DFT results

According to r2SCAN, CaO (burnt lime) has a theoretical lowest direct bandgap of 4.551 eV. Experiment gives it a smallest direct gap of 6.88 eV (NaCl structure, 2 K, at X).
At the HSE06 level, GeBi2Te4 in R3m, #160 (remark: doubtful: the step to a band edge, which was taken from another method's bands, may not hold here) shows a theoretical lowest direct bandgap of 0.440 eV. Experiment gives GeBi2Te4 (R-3m) a band gap of 0.2 eV (0 K).